DFT results

1. Sc2Fe4SiGeC2 (Amm2): AM05 (remark: doubtful: it includes the strain energy of another functional's geometry) formation energy -0.50 eV/atom
2. Ga6PAs2Sb3 (P1): PET-MAD-S 1.6 (machine-learned potential) elastic Debye temperature 292.4 K
3. plutonium dodecaboride (PuB12) (Fm-3m), +3% uniaxial strain along [001]: HSE12s density of states within about 0.4 eV of the Fermi level 0.084 states/eV per atom, spin polarisation near the Fermi level 7.46 %, largest spin moment on one atom 4.488 μB
4. Cl (Pbca), at 4 GPa: DFT (LDA) electron effective mass 0.71 m_e